DFT results

AlOF in Pnma was studied in DFT-r2SCAN, where its rms displacement along one axis at 298 K (Al) equals 0.066 Å, its rms displacement along one axis at 298 K (O) equals 0.071 Å and its rms displacement along one axis at 298 K (F) equals 0.088 Å.